DFT results

r2SCAN+rVV10 gives Ni (111) on a Ni₃Ge (111) substrate a work of interfacial separation of 4.48 J/m², a shortest interatomic distance across the interface of 2.46 Å and a work function difference (Ni minus Ni₃Ge) of -0.158 eV.

r2SCAN+rVV10 with HSE06 band edges gives Fm-3m KCl(100) on P-3m1 SnS2(0001) a valence band offset ΔE_v (positive if lower in SnS₂) of 0.0874 eV and a conduction band offset ΔE_c (positive if lower in SnS₂) of 4.40 eV.